Calculated properties

ωB97M-V//ωB97X-D3(BJ) predicts that gaseous Si(OMe)3(acac) (name: (acetylacetonato)trimethoxysilane) has a C 2p contribution to the orbital from which the electron is removed in vertical ionisation of 48 %, an O 2p contribution to the orbital from which the electron is removed in vertical ionisation of 45 %, a H 1s contribution to the orbital from which the electron is removed in vertical ionisation of 4 % and a hole-orbital RMS radius (vertical ionisation) of 2.3 Å.

r2SCAN+rVV10 on rev-vdW-DF2 geometries gives an ordered monolayer of the alkene C9H10 (Si-H* + R-CH=CH2 → Si-CH2CH2R*, R = benzyl) on H-capped Si(111) (every first-layer Si bearing a single H) (3.13 molecules per nm², 2 per cell) (remark: this kind of calculation missed its lab check; such changes were mostly too negative) a Φ_coated − Φ_uncoated (step in E_vac at zero band bending) of -0.43 eV.

binary-encounter-Bethe (BEB) theory on G0W0 levels//ωB97X-D3(BJ) gives gaseous IrH(PF3) (name: hydrido(trifluorophosphine)iridium) (remark: not checked against measurements) a maximum total electron-impact ionization cross section of 14.3 Å² and an incident electron energy at maximum ionization cross section of 83 eV.

HSE06 (partly with r2SCAN force constants) + T-matrix and Boltzmann transport predicts that a lead substitutional on magnesium (PbMg) in MgO (charge +2, no free-carrier scattering, 1e20 defects/cm³) (remark: the same calculation in r2SCAN missed its lab check on dopants that give free carriers; the defect's scattering is probably a little low) has a lattice thermal conductivity (T = 300 K, boundary mean free path Λb = 20 nm) of 15.5 W m⁻¹ K⁻¹, a lattice thermal conductivity (T = 300 K, boundary mean free path Λb = 100 nm) of 22.6 W m⁻¹ K⁻¹ and a lattice thermal conductivity (T = 300 K, boundary mean free path Λb = 1000 nm) of 28.2 W m⁻¹ K⁻¹.

DFT (r2SCAN) gives the recoil ejection of O from the surface of amorphous HfO2 with an OH surface density of 6.7 per nm² (kick along the outward normal to the O atom, which has 3 O-Hf bonds to the surface and lies 3.17 Å below the highest atom, 1.19 nm² cell at 0 K) (remark: a learned potential made the glass) a mean length of its O-Hf bonds to the surface before the kick of 2.17 Å, an initial Bader charge of the O recoil atom of -1.32 e and an average QTAIM charge of the Hf atoms directly bonded to it before the impulse of 2.64 e.

HISS predicts that V_In near the HfO2/In-terminated InAs(001) interface (0.2 Å into the InAs from interface 2, the lower cation-terminated (001) face of InAs against HfO2, at a site bonded to 2 As + 3 O) (remark: one site in one model; one charge is only metastable; includes a wider rearrangement of the stack; the defect moves or rebonds away from this site; not converged with the cell's size; the same calculation in HSE06 missed its lab check) has a (+1/-1) charge transition level above the VBM of InAs of 0.74 eV and a (-2/-3) charge transition level above the VBM of InAs of 0.86 eV.

r2SCAN+rVV10 predicts that a gain peak (mostly the antisymmetric deformation of CH3 bonded to N) in the infrared difference spectrum (after less before, reacting groups only, field normal to the surface, 20 cm-1 line width) of the step Hf(NMe2)4 → Hf(NMe2)3* + NMe2* on bare Al(111) (1.1 nm² cell) (remark: not checked against measurements; the product may have lower forms) has an integrated absorption intensity A gained per cell, as for one IR line of equal height of 7.1 km/mol.

RPBE on rescaled r2SCAN geometries predicts that B at a vacancy trap on the Ti sublattice of Ti2CN (I41/amd, No. 141) (B next to 1 N and 2 C, including the vacancy's formation, B taken from α-rhombohedral B, removed Ti referred to the pure element) (remark: not checked against measurements) has a dissolution energy neglecting zero-point vibrations of 4.55 eV.